{"compound": "clean (0001) surface of cobalt", "system": "HfCl4 adsorbed on a full inhibitor layer of butylphosphonic acid (bound by BuPO3H2 → PC4H10O3* + ½ H2; 5.4 per nm²), 1.47 nm² cell, gas at 10 Pa", "method": "transition-state theory on rev-vdW-DF2//r2SCAN+rVV10", "remark": "not checked against measurements; with estimated vibrations", "log10 of the equilibrium fractional coverage by the intact molecule, ignoring reactions (250 °C)": -10.6}
{"compound": "TiN (100), bare", "system": "reaction RuO4 → RuO3* + O* at a full inhibitor layer of diethyl sulfide (bound by Et2S → C2H5S* + C2H5*; 2.2 per nm²), 1.78 nm² cell", "method": "rev-vdW-DF2//r2SCAN+rVV10", "remark": "not checked against measurements; an unconfirmed saddle; its electronic state is in doubt; other bonds change too", "activation barrier (from the adsorbed state) [eV]": 0.09}
{"compound": "amorphous SiO2 bearing 4.1 fluorine atoms per square nanometer", "system": "reaction F* + MoOCl4 → Cl* + MoOFCl3, 1.45 nm² cell", "method": "HSE06-D3(BJ)//r2SCAN+rVV10", "remark": "r2SCAN+rVV10 missed its lab check on barriers; a higher saddle may lie on the way; one patch of a glass that a learned potential made; the slab has a lower form", "activation barrier (from the adsorbed state) [eV]": 1.46, "transition-state energy (relative to the separated reactants) [eV]": 0.58}
{"compound": "bare Cu(111)", "system": "H2 adsorbed on a full inhibitor layer of CF3COOH (bound by CF3COOH → C2O2F3* + ½ H2; 6.1 per nm²), 1.48 nm² cell, gas at 10 Pa", "method": "transition-state theory on optB88-vdW//r2SCAN+rVV10", "remark": "r2SCAN+rVV10 missed its lab check on layers' densities and losses", "log10 of the equilibrium fractional coverage by the intact molecule, ignoring reactions (250 °C)": -12.4}